We ran r²SCAN on ScHfCu<sub>10</sub> (Pmmm) and found that its density of states at the Fermi level is 0.66 per eV per atom. We ran r²SCAN on LaMn5P3 (Cmcm) and found that its density of states at the Fermi level is 0.41 per eV per atom. We ran r²SCAN on Mn3Te2Se2 (C2/m) and found that its density of states at the Fermi level is 0.43 per eV per atom. When Hf<sub>3</sub>CP (Cmcm) is calculated with r²SCAN, the density of states at the Fermi level is 0.34 per eV per atom. When ZrF (R-3m) is calculated with r2SCAN+rVV10, the density of states at the Fermi level is 0.21 per eV per atom. We ran r²SCAN on Sc<sub>3</sub>Zn<sub>4</sub>Ge<sub>2</sub> (P-62m) and found that its density of states at the Fermi level is 0.39 per eV per atom. We ran r²SCAN on Pd<sub>8</sub>In<sub>2</sub>Sn (C2/m) and found that its density of states at the Fermi level is 0.43 per eV per atom. We ran r²SCAN on La<sub>2</sub>CuAu (P2<sub>1</sub>/m) and found that its density of states at the Fermi level is 0.65 per eV per atom. When Ce3Y5N8 (R-3m) is calculated with r²SCAN, the density of states at the Fermi level is 0.39 per eV per atom. We ran r²SCAN on Ca2GaAl (Cmcm) and found that its density of states at the Fermi level is 0.53 per eV per atom. We ran r²SCAN on CmCr<sub>2</sub>B<sub>6</sub> (Immm) and found that its density of states at the Fermi level is 0.33 per eV per atom. When W<sub>3</sub>Rh<sub>3</sub>Pt<sub>2</sub> (Pmmm) is calculated with r²SCAN, the density of states at the Fermi level is 0.58 per eV per atom. We ran r²SCAN on La<sub>2</sub>Cu<sub>2</sub>P<sub>3</sub> (C2/m) and found that its density of states at the Fermi level is 0.028 per eV per atom. We ran r²SCAN on Zr<sub>3</sub>C<sub>2</sub> (Fddd) and found that its density of states at the Fermi level is 0.29 per eV per atom. We ran r²SCAN on Sc2TiInC (P4/mmm) and found that its density of states at the Fermi level is 0.42 per eV per atom. When Mg<sub>2</sub>Au<sub>8</sub>Zn (Immm) is calculated with r²SCAN, the density of states at the Fermi level is 0.23 per eV per atom. When Ca<sub>2</sub>CuZn<sub>2</sub>Sb<sub>3</sub> (P6<sub>3</sub>/mmc) is calculated with r2SCAN+rVV10, the density of states at the Fermi level is 0.010 per eV per atom. When TiV<sub>2</sub>Si<sub>6</sub> (C222) is calculated with r²SCAN, the density of states at the Fermi level is 0.32 per eV per atom. We ran r²SCAN on Sc<sub>5</sub>TaCo<sub>6</sub> (Immm) and found that its density of states at the Fermi level is 0.32 per eV per atom. When MnRu (Pm-3m) is calculated with r²SCAN, the density of states at the Fermi level is 0.48 per eV per atom. When Zr<sub>5</sub>Pb<sub>3</sub>Ge (P6<sub>3</sub>/mcm) is calculated with r²SCAN, the density of states at the Fermi level is 0.56 per eV per atom. We ran r²SCAN on Sc<sub>4</sub>CuGaO (Cmcm) and found that its density of states at the Fermi level is 0.081 per eV per atom. When Y<sub>2</sub>Pd<sub>4</sub>CuGa<sub>3</sub> (P-4m2) is calculated with r²SCAN, the density of states at the Fermi level is 0.47 per eV per atom. We ran r²SCAN on Ti<sub>2</sub>Ni<sub>2</sub>Pt (P4/mbm) and found that its density of states at the Fermi level is 0.56 per eV per atom.